amorphous SiO2 with a surface OH density of 4.1 nm⁻², band of the Si-O stretch of OH bonded to Si (mixed with the bend of OH bonded to Si; motion of the slab's own bonds; one mode per cell) at the reacting site after the step O-H* + (O)2MoCl3* → (O)3MoCl2* + HCl (earlier: MoCl5 binds at O-H and loses Cl as HCl, then the grafted group loses Cl as HCl to another O-H), 1.5 nm² cell
functional: rev-vdW-DF2
remark: one small patch, and a learned potential made the glass; the product may have lower forms
mean bond length ⟨r⟩ of the stretching bonds: 1.625 Å